LaMgON [Pca21] was studied in r2SCAN meta-GGA, where its C44 equals 53.6 GPa, its C55 equals 50.4 GPa and its C66 equals 53.9 GPa.
C13H14Cl2CoN2 [Imm2] was studied in r2SCAN+rVV10 and HSE06, where its C11 equals 22.9 GPa, its C12 equals 6.3 GPa, its C13 equals 6.6 GPa, its C22 equals 42.6 GPa, its C23 equals 18.1 GPa and its C33 equals 26.3 GPa.
Within r2SCAN+rVV10 and r2SCAN, MgSnAsP [I212121] is found to have a C11 of 79.4 GPa, a C12 of 47.0 GPa, a C13 of 48.9 GPa, a C22 of 85.8 GPa, a C23 of 49.3 GPa and a C33 of 80.0 GPa.
YAgSe2 [P-421m] was studied in r2SCAN meta-GGA, where its C11 equals 92.2 GPa, its C12 equals 45.4 GPa, its C13 equals 43.4 GPa, its C33 equals 81.9 GPa, its C44 equals 28.9 GPa and its C66 equals 42.2 GPa.
Within r2SCAN meta-GGA, Ag2BeSnS4 [I-4] is found to have a C16 of -0.4 GPa.
KTbGeS4 [P21] was studied in r2SCAN+rVV10 and r2SCAN, where its C11 equals 81.0 GPa, its C12 equals 15.6 GPa, its C13 equals 13.6 GPa, its C22 equals 74.4 GPa, its C23 equals 10.5 GPa and its C33 equals 43.1 GPa.
Sm4O4Se3 [Amm2] was studied in r2SCAN meta-GGA, where its C11 equals 181 GPa, its C12 equals 51.7 GPa, its C13 equals 50.4 GPa, its C22 equals 195 GPa, its C23 equals 62.7 GPa and its C33 equals 137 GPa.
SrCaNiWO6 [Pc] was studied in r2SCAN+U and HSE06, where its C11 equals 255 GPa, its C12 equals 108 GPa, its C13 equals 113 GPa, its C22 equals 240 GPa, its C23 equals 106 GPa and its C33 equals 254 GPa.